## BiMg3O5 (P63/mmc)
r2SCAN+rVV10 results
volume: 12.4 Å³ per atom

## monoclinic Y5C (C2/m, No. 12)
DFT (r2SCAN) results
volume: 29.2 Å³ per atom

## monoclinic InZnAgSe3 (Cm, No. 8)
r2SCAN+rVV10 results
volume: 25.8 Å³ per atom

## orthorhombic Sn5ZnSr (Cmc21, No. 36)
DFT (r2SCAN) results
volume: 30.6 Å³ per atom

## monoclinic Nb2ScZnN5 (Cm, No. 8)
DFT (r2SCAN) results
volume: 12.1 Å³ per atom

## cubic ScFr3F6 (Fm-3m, No. 225)
DFT (r2SCAN) results
volume: 23.4 Å³ per atom

## Sc3Zr3Si2P4S24Cl (P1)
r2SCAN+rVV10 results
volume: 23.1 Å³ per atom

## orthorhombic Fe4MgLi3As4 (Pmm2, No. 25)
DFT (r2SCAN) results
volume: 15.8 Å³ per atom

## triclinic WSe5 (P-1, No. 2)
r2SCAN+rVV10 results
volume: 24.4 Å³ per atom

## SnVO2 (P21/c)
r2SCAN+U+rVV10 results
volume: 15.1 Å³ per atom

## monoclinic AuCuAgNaS2 (P2/m, No. 10)
DFT (r2SCAN) results
volume: 19.8 Å³ per atom

## Cd4TlBiAs4 (P2/m)
r2SCAN+rVV10 results
volume: 25.1 Å³ per atom